Computed values

When hydroxylated h-La2O3(0001) (rearranged, surface OH) after OH → Cl substitution at 5.0 nm⁻² (cell area 1.20 nm²) is calculated with r2SCAN+rVV10 (remark: a rebuilt layer, which a real surface needn't reach), the change in vacuum level on surface modification, aligned to the potential in the slab interior is 2.15 eV. When initially clean AlN(10-10) after adsorption of 8.6 Cl atoms per nm² (cell area 0.93 nm²) is calculated with r2SCAN+rVV10 (remark: a rebuilt layer, which a real surface needn't reach), the change in vacuum level on surface modification, aligned to the potential in the slab interior is 2.28 eV. When initially bare InP(110), after adsorbing 8.2 HCl per nm² (1.47 nm² cell) is calculated with HSE06//r2SCAN+rVV10 (remark: a rebuilt layer, which a real surface needn't reach; r2SCAN+rVV10 missed its lab check on level shifts), the change in vacuum level on surface modification, aligned to the potential in the slab interior is 0.88 eV. When Si(100)-(2×1), with one OH and one H on each dimer, and every OH on the same side of the row, after replacing 1.7 OH per nm² by Cl (1.18 nm² cell) is calculated with r2SCAN+rVV10 (remark: this method missed its lab check on level shifts), the change in vacuum level on surface modification, aligned to the potential in the slab interior is 0.62 eV. We ran HSE06//r2SCAN+rVV10 on HF-modified GaN(0001) (1.9 HF adsorbed per nm², top Ga initially 75% OH-capped and 25% H2O-capped) (cell area 1.05 nm²) (remark: the polar slab has an unscreened field; the starting surface has a lower form) and found that its change in vacuum level on surface modification, aligned to the potential in the slab interior is 0.49 eV. We ran RPBE//r2SCAN+rVV10 on OH-terminated amorphous HfO2 (6.7 nm⁻² initially) after OH-to-Br exchange of 0.8 nm⁻² (cell area 1.20 nm²) (remark: one patch of a glass that a learned potential made) and found that its change in vacuum level on surface modification, aligned to the potential in the slab interior is 0.72 eV. We ran RPBE//r2SCAN+rVV10 on initially bare (110)-oriented rutile TiO2 after replacement of 5.2 × 10¹⁴ O atoms/cm² with 2 Cl per atom removed (cell area 1.15 nm²) (remark: a rebuilt layer, which a real surface needn't reach; sensitive to the slab's thickness) and found that its change in vacuum level on surface modification, aligned to the potential in the slab interior is 1.17 eV. When a rearranged form of α-cristobalite SiO2(101) with NH2, after replacing 0.6 NH2 per nm² by Cl (cell area 1.63 nm²) is calculated with r2SCAN+rVV10 (remark: the surface is metastable, as it has a lower form), the change in vacuum level on surface modification, aligned to the potential in the slab interior is 0.28 eV. When Br-adsorbed Ge(100) (θ = 4.7 Br/nm², clean starting surface: p(2×2), buckled dimers) (cell area 1.28 nm²) is calculated with HSE06//r2SCAN+rVV10 (remark: r2SCAN+rVV10 missed its lab check on level shifts), the change in vacuum level on surface modification, aligned to the potential in the slab interior is 1.09 eV. We ran rev-vdW-DF2//r2SCAN+rVV10 on a rearranged form of amorphous Si3N4 with F and NH, after replacing 2.6 N per nm² by 3 F each (1.16 nm² cell) (remark: a rebuilt layer, which a real surface needn't reach; one patch of a glass that a learned potential made) and found that its change in vacuum level on surface modification, aligned to the potential in the slab interior is 0.40 eV. When hydroxylated bixbyite In2O3(111) (3.4 bridging OH/nm²) after adsorption of 1.1 HCl/nm² (cell area 1.78 nm²) is calculated with rev-vdW-DF2//r2SCAN+rVV10 (remark: a rebuilt layer, which a real surface needn't reach), the change in vacuum level on surface modification, aligned to the potential in the slab interior is 0.66 eV. When initially clean monoclinic ZrO2(-111) with 0.8 HBr per nm² adsorbed (cell area 1.33 nm²) is calculated with HSE06//r2SCAN+rVV10, the change in vacuum level on surface modification, aligned to the potential in the slab interior is 0.18 eV. When Si0.5Ge0.5(100)-(2×1), one H on each dimer atom, with 4.9 H nm⁻² subsequently substituted by I (cell area 1.23 nm²) is calculated with HSE06//r2SCAN+rVV10 (remark: one random arrangement of the alloy; r2SCAN+rVV10 missed its lab check on level shifts), the change in vacuum level on surface modification, aligned to the potential in the slab interior is 0.79 eV. We ran rev-vdW-DF2//r2SCAN+rVV10 on initially bare MgO(100), after replacing 2.8 O per nm² by 2 Br each (1.41 nm² cell) (remark: a rebuilt layer, which a real surface needn't reach) and found that its change in vacuum level on surface modification, aligned to the potential in the slab interior is 2.19 eV. When initially clean amorphous InGaZnO4 after adsorption of 7.7 HCl/nm² (cell area 1.16 nm²) is calculated with HSE06//r2SCAN+rVV10 (remark: a rebuilt layer, which a real surface needn't reach; one patch of a glass that a learned potential made), the change in vacuum level on surface modification, aligned to the potential in the slab interior is 0.04 eV. We ran rev-vdW-DF2//r2SCAN+rVV10 on monolayer MoS2, after adsorbing 1.4 F per nm² (1.40 nm² cell) and found that its change in vacuum level on surface modification, aligned to the potential in the slab interior is 0.22 eV. When HF/hydroxylated β-Ga2O3(010) (HF coverage 1.5 nm⁻², initial terminal OH 5.8 nm⁻², initial bridging OH 5.8 nm⁻²) (cell area 1.37 nm²) is calculated with RPBE//r2SCAN+rVV10, the change in vacuum level on surface modification, aligned to the potential in the slab interior is 0.26 eV. We ran HSE06//r2SCAN+rVV10 on hydroxylated rutile SnO2(110), with 4.7 terminal OH and 4.7 bridging OH per nm², after replacing 4.7 OH per nm² by F (cell area 1.29 nm²) (remark: sensitive to the slab's thickness) and found that its change in vacuum level on surface modification, aligned to the potential in the slab interior is 1.16 eV. We ran RPBE//r2SCAN+rVV10 on 4H-SiC(0001), with one H on each top Si atom, after adsorbing 3.1 HCl per nm² (0.98 nm² cell) (remark: a rebuilt layer, which a real surface needn't reach; on the hexagonally stacked one of this polytype's two terraces; r2SCAN+rVV10 missed its lab check on level shifts) and found that its change in vacuum level on surface modification, aligned to the potential in the slab interior is 0.38 eV. When initially clean diamond(100)-(2×1) with symmetric dimers after adsorption of 1.0 O atoms per nm² (cell area 1.01 nm²) is calculated with r2SCAN+rVV10 (remark: r2SCAN+rVV10's magnetism here may be an artefact; this method missed its lab check on level shifts), the change in vacuum level on surface modification, aligned to the potential in the slab interior is 0.12 eV. We ran RPBE//r2SCAN+rVV10 on initially bare wurtzite ZnO(10-10) after substituting 2 Br for each of 0.7 O per nm² (cell area 1.34 nm²) and found that its change in vacuum level on surface modification, aligned to the potential in the slab interior is 0.27 eV. We ran HSE06//r2SCAN+rVV10 on an initially bare amorphous Al2O3 slab with 9.9 O/nm² removed and 2 F added in place of each (cell area 1.11 nm²) (remark: a rebuilt layer, which a real surface needn't reach; one patch of a glass that a learned potential made; the slab may be too thin) and found that its change in vacuum level on surface modification, aligned to the potential in the slab interior is 1.83 eV.